Simulation summary

| Compound | Space group | Case | Theory | Remark | Result |
|---|---|---|---|---|---|
| orthorhombic hafnium(IV) oxide | Pca21, No. 29 | interstitial O (O_i), total magnetization (μB): 0 for q = +2, 1 for q = +1, metastable minimum for q = +2 | HISS | a lower electronic state was found; one charge is never the lowest (negative U); one vibration describes it poorly; from an extrapolated curve; such barriers missed their lab check, and real ones can be far lower | classical capture barrier from the configuration-coordinate curves (electron capture at charge +2) 0.11 eV |
| Ir(acac) + O → Ir(CH3C(O)CHC(CH2)O) + OH, all species adsorbed, on Ir(100) | - | acac: acetylacetonate | rev-vdW-DF2 | this method missed its lab check | activation barrier from the separately adsorbed reactants 0.95 eV |
| gaseous FeCp(CO)2 | - | name: dicarbonyl(cyclopentadienyl)iron | binary-encounter-Bethe (BEB) theory on Hartree-Fock orbitals with an ωB97M-V threshold | not checked against measurements | total electron-impact ionization cross section at 8 eV 0.0877 Å²; total electron-impact ionization cross section at 10 eV 0.506 Å²; total electron-impact ionization cross section at 12 eV 1.30 Å²; total electron-impact ionization cross section at 15 eV 2.45 Å² |
| near-interface Ga dangling bond backed by three As, Al2O3 on In0.5Ga0.5As(110) | - | 1.2 Å into the In0.5Ga0.5As from interface 1, the upper (110) face of In0.5Ga0.5As against Al2O3, total charge 0, reaction: Ga-H → bare Ga + H in a nearby bond | RPBE + transition-state theory with a kT/h prefactor | one path at one site in one model; the bonds that change differ from those named; an end point may not be fully relaxed; the path dips below its end; not checked against measurements | log10 of the zero-point-corrected reverse rate per second (at 125 °C) 8.6; log10 of the zero-point-corrected reverse rate per second (at 400 °C) 10.6 |